{"compound": "BaGa2Si2 (barium gallium silicide)", "space_group": "Cmcm, orthorhombic", "system": "neutral point defect Vac_Si, supercell size: 30 atoms", "method": "r²SCAN", "DOS within ~0.4 eV of EF [states/eV per atom]": 0.250}
{"compound": "intermetallic La2ScPt4Ga3", "space_group": "P-4m2, tetragonal", "method": "GGA-PBEsol", "DOS within ~0.4 eV of EF [states/eV per atom]": 0.665}
{"compound": "intermetallic Sr2InSn", "space_group": "Fm-3m, cubic", "system": "neutral point defect In_Sn, supercell size: 32 atoms", "method": "HSE12s", "DOS within ~0.4 eV of EF [states/eV per atom]": 0.515}
{"compound": "intermetallic Au7Al3", "space_group": "P6_3mc, hexagonal", "system": "point defect Hg_Al, 1 out of 12", "method": "r²SCAN", "DOS within ~0.4 eV of EF [states/eV per atom]": 0.265}
{"compound": "1T-ZrTe2", "space_group": "P-3m1, trigonal", "method": "OFR2", "DOS within ~0.4 eV of EF [states/eV per atom]": 0.282}
{"compound": "Ti2Co3Al", "space_group": "Cmmm", "system": "Ta substituting for Ti, 1 in 8", "method": "GGA-PBEsol", "DOS within ~0.4 eV of EF [states/eV per atom]": 0.821, "near-EF spin polarization [%]": 15.85, "total spin moment per cell [Bohr magnetons]": 7.8, "largest on-site spin moment [Bohr magnetons]": 0.766}
{"compound": "Ti3S4Se2", "space_group": "P3m1, trigonal", "system": "neutral point defect Vac_S (site 4 of 4), supercell size: 36 atoms", "method": "HSE06+D3(BJ)", "DOS within ~0.4 eV of EF [states/eV per atom]": 0.234}
{"compound": "Ca2Ir4InGe3 (calcium iridium indium germanide)", "space_group": "C222, orthorhombic", "system": "point defect As_Ge (5-fold site), 1 out of 9", "method": "BEEF-vdW", "DOS within ~0.4 eV of EF [states/eV per atom]": 0.401}
{"compound": "AuSb2F12", "space_group": "P-1", "system": "neutral H interstitial, 30-atom cell", "method": "TM", "remark": "doubtful: the average over energy may be far from the value at the Fermi level itself, and can even change the other way", "DOS within ~0.4 eV of EF [states/eV per atom]": 0.210}
{"compound": "intermetallic Hf4ZrCu", "space_group": "P4/mmm, tetragonal", "method": "SOGGA", "DOS within ~0.4 eV of EF [states/eV per atom]": 1.067}
{"compound": "intermetallic MgAg3Ga3", "space_group": "R-3, rhombohedral", "system": "neutral point defect Vac_Ag, supercell size: 28 atoms", "method": "LDA", "DOS within ~0.4 eV of EF [states/eV per atom]": 0.266}
{"compound": "intermetallic Mg2PdBi", "space_group": "P4/mmm, tetragonal", "system": "point defect Ag_Mg, 1 out of 16", "method": "MS-B86bl", "DOS within ~0.4 eV of EF [states/eV per atom]": 0.343}
{"compound": "MgLa2Ir4Si3 (magnesium lanthanum iridium silicide)", "space_group": "C222, orthorhombic", "system": "point defect Au_Ir (site 2 of 3), 1 out of 12", "method": "HISS", "DOS within ~0.4 eV of EF [states/eV per atom]": 0.428}
{"compound": "RuCu3Al8", "space_group": "C222", "system": "neutral Al vacancy (next to 11 Al and 4 Cu), 36-atom cell", "method": "r²SCAN", "DOS within ~0.4 eV of EF [states/eV per atom]": 0.358}
{"compound": "intermetallic Au5CuBi", "space_group": "P4/mmm, tetragonal", "system": "point defect Ge_Bi, 1 out of 4", "method": "HSE", "DOS within ~0.4 eV of EF [states/eV per atom]": 0.289}
{"compound": "Fe5Ge3 (iron germanide)", "space_group": "P6_3/mcm, hexagonal", "method": "r²SCAN", "DOS within ~0.4 eV of EF [states/eV per atom]": 0.678, "near-EF spin polarization [%]": -51.73, "largest on-site spin moment [Bohr magnetons]": 2.845, "measured": "Fe5Ge3 (B8_2, P63/mmc): ordered moment 1.9 μB (for Fe, 0 K, 2d site)"}
{"compound": "CV2", "space_group": "P-3m1, trigonal", "method": "r²SCAN", "DOS within ~0.4 eV of EF [states/eV per atom]": 0.525}
{"compound": "ScZrSe3", "space_group": "P-6c2", "method": "mBEEF", "DOS within ~0.4 eV of EF [states/eV per atom]": 0.274}
{"compound": "Hf4Zr2MnZn5", "space_group": "Cm", "method": "r²SCAN", "DOS within ~0.4 eV of EF [states/eV per atom]": 0.459, "ΔH_mix relative to Zr6MnZn5 (Immm) and Hf6MnZn5 (Immm) [meV atom⁻¹]": 1.850}
{"compound": "TiNbWN3 (titanium niobium tungsten nitride)", "space_group": "P3m1, trigonal", "system": "neutral point defect Nb_Ti, supercell size: 24 atoms", "method": "WC", "DOS within ~0.4 eV of EF [states/eV per atom]": 0.207}
{"compound": "hexagonal Ta2N", "space_group": "P-31m, trigonal", "system": "point defect Ag_Ta, 1 out of 18", "method": "GGA-PBEsol", "DOS within ~0.4 eV of EF [states/eV per atom]": 0.361}
{"compound": "intermetallic Cu6Zn6In", "space_group": "C2/m, monoclinic", "system": "neutral point defect Cu_Zn (site 3 of 3), supercell size: 26 atoms", "method": "r2SCAN+SOC", "DOS within ~0.4 eV of EF [states/eV per atom]": 0.236}
{"compound": "LaRuSn3", "space_group": "I4mm", "system": "In substituting for Sn (6-fold site), 1 in 15", "method": "r2SCAN+rVV10", "DOS within ~0.4 eV of EF [states/eV per atom]": 0.431}
{"compound": "TaMo2S3Se3", "space_group": "Cm, monoclinic", "system": "neutral point defect Se_i, supercell size: 27 atoms", "method": "vdW-DF3-opt2", "DOS within ~0.4 eV of EF [states/eV per atom]": 0.238}